With PBEsol, we obtain for AlNiCoMn (P4mm, #99) (shear strain of +1.5% between the [110] and [001] directions) a ⟨dNN⟩ of 2.444 Å, a shortest center-to-vertex distance in the Mn coordination polyhedron of 2.431 Å and a maximum distance from Mn to its first-shell neighbors of 2.887 Å.
Calculations on ScHS2 (Cmc21, #36) with LDA yield a direction-averaged hole mass mh (harmonic mean) of 0.498 mₑ.